## Al<sub>4</sub>Ge<sub>3</sub>O<sub>12</sub> in C2/m, No. 12
r2SCAN results
crystal density: 4.68 g/cc
formation energy with respect to competing phases: 22 meV per atom
cohesive energy per atom: 5.75 eV/atom

## zinc-blende MgSe in F-43m
HSE06 results
computed band gap: 3.64 eV
experiment: band gap = 4.05 eV (zinc blende, 300 K)

## Sc<sub>15</sub>VRu<sub>8</sub>OsPt<sub>7</sub> in R3m, No. 160, (0001) surface plane
PBEsol results
γ<sub>surf</sub>: 2.08 J/m²

## Rb2SnTe3 in C2/m
r2SCAN+rVV10 results
crystal density: 4.28 g/cc
formation energy with respect to competing phases: 33 meV per atom
cohesive energy per atom: 2.92 eV/atom

## TiVMo intermetallic in P3m1, No. 156
r2SCAN results
crystal density: 7.12 g/cc
formation energy with respect to competing phases: 24 meV per atom
cohesive energy per atom: 5.07 eV/atom
Fermi-level density of states: 0.86 per eV per atom

## lithium barium cadmium oxide (Li<sub>6</sub>BaCd<sub>2</sub>O<sub>6</sub>) in R-3, No. 148
PBEsol results
formation energy: -1.70 eV/atom

## strontium tantalum fluoride (Sr<sub>3</sub>TaF<sub>11</sub>) in Cmce, No. 64
HSE06 results
computed band gap: 7.05 eV

## erbium cobalt silicide (ErCo3Si2) in C2/m, monoclinic
r2SCAN results
average volume per atom: 13.6 A^3/atom

## K<sub>2</sub>TiO<sub>2</sub>(O<sub>2</sub>) in Cc, No. 9
HSE06 results
computed minimum vertical gap between the valence and conduction bands: 4.93 eV
crystal density: 2.50 g/cc
formation energy with respect to competing phases: 52 meV per atom

## Y2Pt5Ga4 in P-3m1
r2SCAN results
average volume per atom: 18.5 A^3/atom

## Cs4Cu21Au15 in P-3m1
r2SCAN+rVV10 results
magnetization M: 0.00 μB per atom

## Ce<sub>2</sub>Y<sub>4</sub>Zr<sub>3</sub>O<sub>14</sub>Cl<sub>2</sub>F<sub>2</sub> in P-3m1, No. 164
r2SCAN+rVV10 results
formation energy: -3.77 eV/atom